Calculated properties

crystal & symmetry & case & theory & remark & lowest optical phonon at the zone centre (negative if imaginary) [cm⁻¹] \\
\hline
SrMg2Cu2 & I4/mmm & - & HSE06 & - & 100.1 \\
t-Se & - & under uniaxial strain of +3% in the [11-20] direction & rev-vdW-DF2 & - & 119.5 \\
AgTmSe2 & R-3m & - & SevenNet-l3i5 (machine-learned potential) & doubtful: it relaxed to a cell whose proportions differ from the given one's by over 8% & 38.78 \\
Hf2GeAs3 & P-4m2 & - & GGA-PBEsol & - & 69.13 \\
MgVO$_{3}$ & Cmcm & - & SevenNet-0 (machine-learned potential) & - & 79.35 \\
UReB3 & P63/mmc & +1.2% biaxial strain in the (0001) plane & SevenNet-l3i5 (machine-learned potential) & - & 95.77 \\
Ir$_{4}$MgZnTi$_{2}$ & I4/mmm & - & PET-MAD-S 1.6 (machine-learned potential) & - & 88.26 \\
Ti$_{2}$Ru$_{4}$Ni$_{2}$B & I4/mmm & - & MACE-MPA-0 (machine-learned potential) & - & 88.98 \\
In4S2SeTe3 & Imm2 & - & MACE-MPA-0 (machine-learned potential) & - & -72.19 \\
V$_{2}$MoGe$_{6}$ & C222 & - & GGA-PBEsol & - & 112.0 \\
TaCo$_{6}$Ge$_{5}$ & Cmmm & - & PET-OMat-S (machine-learned potential) & - & -58.85 \\
montroydite (HgO) & Pnma & -0.75% uniaxial strain along [100] & rev-vdW-DF2 & - & 35.31 \\
antiperovskite Ba$_{3}$SnO & Pm-3m & uniaxially strained by +3% along [001], zero transverse strain & MACE-MPA-0 (machine-learned potential) & - & 40.07 \\
BaTeH$_{6}$ & C2 & - & r²SCAN & - & 65.34 \\
KCu$_{3}$S$_{2}$ & R-3m & - & PET-OMAD-S (machine-learned potential) & - & 41.85 \\
Ca$_{3}$ZnTaNbO$_{9}$ & P3m1 & - & MACE-MPA-0 (machine-learned potential) & - & -195.9 \\
Sn$_{3}$SeTe$_{2}$ & P-3m1 & - & GGA-PBEsol & - & 28.76 \\
Cd7SSe5Te & R3m & - & PET-OMat-S (machine-learned potential) & - & -39.35 \\
GaGeS$_{3}$ & P-31m & - & PET-OMAD-S+D3(BJ) (machine-learned potential) & - & 74.57 \\
C2H4N2S2 & P21/c & - & rVV10 & - & 50.62 \\
LaYMn$_{2}$CSi$_{2}$ & Cm & - & PET-OMat-S (machine-learned potential) & - & 111.2 \\
Ag$_{3}$Sn$_{5}$ & Pmmm & - & PET-MAD-S 1.6 (machine-learned potential) & - & -36.09 \\
MoAu2 & Cmcm & - & EAM (force field) & - & 48.74 \\
β-BaCu$_{2}$S$_{2}$ & - & uniaxially strained by +1.5% along [110], zero transverse strain & PET-MAD-S 1.6 (machine-learned potential) & - & 70.02 \\